* ordered Mo0.5W0.5Se2 (P-3m1, trigonal): PBE+D3(BJ) harmonic mean of the directional hole effective masses 0.943 m_0
* ordered In0.25Ga0.75Sb (Pm, monoclinic), ε_[001] = -3%, uniaxial: HSE06 (remark: doubtful: the step to a band edge, which was taken from another method's bands, may not hold here) calculated energy band gap 0.00 eV [experiment: unstrained In0.25Ga0.75Sb (alloy, F-43m): band gap = 0.5 eV (polycrystal, 300 K, electrical and optical)]